Task: estimate the r2SCAN result for the asymmetric 27.8° grain boundary (2 -8 7)/(-10 4 1) (Σ13) in fcc Ir (remark: not checked against measurements).
Answer: interfacial energy of the grain boundary 1.68 J/m2

Q: What does PBEsol give for the Σ31 (7-32)[11-2] symmetric tilt grain boundary in bcc W (remark: the same calculation in r2SCAN missed its lab check)?
A: The specific grain boundary energy is 2.583 J/m2.

Q: What does r2SCAN give for the Σ41 (910)[001] symmetric tilt grain boundary in bcc Nb (remark: this method missed its lab check; may depend on the cell's size)?
A: The interfacial energy of the grain boundary is 0.681 J/m2 and the ΔV/A is 0.07 Å.

Q: What does PBEsol give for the 64° asymmetric boundary in hcp ruthenium where an (8 -9 1 12) plane meets an (3 2 -5 -18) plane (remark: not checked against measurements)?
A: The interfacial energy of the grain boundary is 2.25 J/m2.

Q: What does RPBE give for the Σ57(558)[1-10] STGB in bcc Ta (remark: the same calculation in r2SCAN missed its lab check; may depend on the cell's size)?
A: The specific grain boundary energy is 0.988 J/m2.

Task: estimate the PBEsol result for Σ3 (7 7 -11)/(-5 -5 13)[1-10] asymmetric tilt grain boundary in fcc Rh (remark: the same calculation in r2SCAN missed its lab check).
Answer: specific grain boundary energy 1.278 J/m2

Q: What does PBEsol give for the [1-10] asymmetric tilt grain boundary Σ11 (554)//(-1-18) of fcc aluminum (remark: the same calculation in r2SCAN missed its lab check)?
A: The specific grain boundary energy is 0.397 J/m2.

Q: What does r2SCAN give for the asymmetric 46.4° grain boundary (12 -11 5)/(16 -3 -5) (Σ29) in fcc Cu (remark: not checked against measurements)?
A: The interfacial energy of the grain boundary is 0.91 J/m2.

Task: estimate the PBEsol result for the Σ17 (334)[1-10] symmetric tilt grain boundary in diamond-cubic Si (remark: not checked against measurements; may depend on the cell's size).
Answer: specific grain boundary energy 0.552 J/m2

Q: What does PBEsol give for the Σ17 [1-10] symmetric tilt boundary with (223) boundary planes in CsCl-type NiAl (remark: not checked against measurements; may depend on the cell's size)?
A: The specific grain boundary energy is 1.007 J/m2.

Q: What does PBEsol give for the Σ3 (110)/(114) [1-10] asymmetric tilt GB in bcc Mo (remark: the same calculation in r2SCAN missed its lab check)?
A: The specific grain boundary energy is 1.671 J/m2.

Task: estimate the PBEsol result for the Σ9 (111)/(-1-15)[1-10] asymmetric tilt grain boundary in diamond-cubic Ge (remark: not checked against measurements).
Answer: specific grain boundary energy 0.474 J/m2